Calculations on orthorhombic AuSbO4 [Cmmm, orthorhombic] with r2SCAN+rVV10 yield a ⟨V_Bader⟩(Au) of 16.8 Å3, a ⟨V_Bader⟩(Sb) of 9.4 Å3 and a ⟨V_Bader⟩(O) of 14.1 Å3.
With DFT (r2SCAN), we obtain for CsCuHfS3 [Cmcm] a ⟨V_Bader⟩(Cs) of 34.9 Å3, a ⟨V_Bader⟩(Cu) of 12.6 Å3, a ⟨V_Bader⟩(Hf) of 12.3 Å3 and a ⟨V_Bader⟩(S) of 27.7 Å3.
With r2SCAN+U, we obtain for SrInPuCl6 [P-31c] a ⟨V_Bader⟩(Sr) of 19.2 Å3, a ⟨V_Bader⟩(In) of 33.5 Å3, a ⟨V_Bader⟩(Pu) of 20.6 Å3 and a ⟨V_Bader⟩(Cl) of 37.5 Å3.
Calculations on rhombohedral TlCeTeS [R3m, rhombohedral] with r2SCAN+rVV10 yield a ⟨V_Bader⟩(Tl) of 32.3 Å3, a ⟨V_Bader⟩(Ce) of 21.9 Å3, a ⟨V_Bader⟩(Te) of 42.2 Å3 and a ⟨V_Bader⟩(S) of 32.3 Å3.
With r2SCAN+U, we obtain for Hg3MoSe2F6 [P-1] a ⟨V_Bader⟩(Hg) of 24.6 Å3, a ⟨V_Bader⟩(Mo) of 10.5 Å3, a ⟨V_Bader⟩(Se) of 26.9 Å3 and a ⟨V_Bader⟩(F) of 14.8 Å3.
With DFT (r2SCAN), we obtain for Nb2Fe5AlB2 [P4/mbm] a ⟨V_Bader⟩(Nb) of 12.3 Å3, a ⟨V_Bader⟩(Fe) of 12.4 Å3, a ⟨V_Bader⟩(Al) of 5.8 Å3 and a ⟨V_Bader⟩(B) of 8.0 Å3.
With DFT (r2SCAN), we obtain for monoclinic La3Pd8Ga3 [C2/m, monoclinic] a ⟨V_Bader⟩(La) of 20.7 Å3, a ⟨V_Bader⟩(Pd) of 20.2 Å3 and a ⟨V_Bader⟩(Ga) of 15.1 Å3.
Calculations on orthorhombic Mo3Cr3Ga2 [Pmm2, orthorhombic] with DFT (r2SCAN) yield a ⟨V_Bader⟩(Mo) of 16.1 Å3, a ⟨V_Bader⟩(Cr) of 12.1 Å3 and a ⟨V_Bader⟩(Ga) of 14.4 Å3.
With DFT (r2SCAN), we obtain for orthorhombic KAuO2 [Cmcm, orthorhombic] a ⟨V_Bader⟩(K) of 20.0 Å3, a ⟨V_Bader⟩(Au) of 22.2 Å3 and a ⟨V_Bader⟩(O) of 16.1 Å3.
With r2SCAN+rVV10, we obtain for tetragonal BaSnP2 [I-42d, tetragonal] a ⟨V_Bader⟩(Ba) of 28.5 Å3, a ⟨V_Bader⟩(Sn) of 21.9 Å3 and a ⟨V_Bader⟩(P) of 32.3 Å3.
Calculations on triclinic C13H15ClMoO3 [P-1, triclinic] with r2SCAN+rVV10 yield a ⟨V_Bader⟩(Mo) of 12.9 Å3, a ⟨V_Bader⟩(H) of 6.6 Å3, a ⟨V_Bader⟩(C) of 9.6 Å3, a ⟨V_Bader⟩(O) of 19.8 Å3 and a ⟨V_Bader⟩(Cl) of 30.6 Å3.
Calculations on monoclinic NiV4S8 [C2/m, monoclinic] with DFT (r2SCAN) yield a ⟨V_Bader⟩(Ni) of 10.4 Å3, a ⟨V_Bader⟩(V) of 9.0 Å3 and a ⟨V_Bader⟩(S) of 21.8 Å3.
With DFT (r2SCAN), we obtain for rhombohedral BaZn2In [R3m, rhombohedral] a ⟨V_Bader⟩(Ba) of 31.8 Å3, a ⟨V_Bader⟩(Zn) of 22.3 Å3 and a ⟨V_Bader⟩(In) of 32.8 Å3.
Calculations on Y2Ni3GaSi4 [P-4m2] with DFT (r2SCAN) yield a ⟨V_Bader⟩(Y) of 14.4 Å3, a ⟨V_Bader⟩(Ni) of 15.0 Å3, a ⟨V_Bader⟩(Ga) of 15.0 Å3 and a ⟨V_Bader⟩(Si) of 15.8 Å3.
Calculations on orthorhombic LaCo2Ga5 [Immm, orthorhombic] with DFT (r2SCAN) yield a ⟨V_Bader⟩(La) of 22.4 Å3, a ⟨V_Bader⟩(Co) of 14.7 Å3 and a ⟨V_Bader⟩(Ga) of 16.5 Å3.
Calculations on monoclinic Hf2ZrPd4As4 [Pm, monoclinic] with DFT (r2SCAN) yield a ⟨V_Bader⟩(Hf) of 13.9 Å3, a ⟨V_Bader⟩(Zr) of 13.8 Å3, a ⟨V_Bader⟩(Pd) of 18.2 Å3 and a ⟨V_Bader⟩(As) of 21.0 Å3.